Computed values

PBEsol predicts that PtNi2Si4 (No. 166) (at 6 gigapascals) (remark: without LO-TO splitting) has a highest phonon wavenumber at q = 0 (without LO–TO splitting) of 405 cm^-1.
PET-OMat-S (machine-learned potential) gives Ta2ZrMoC4 (No. 47) a frequency of the lowest Γ-point optical mode (negative values denote imaginary frequencies) of 96.91 cm^-1.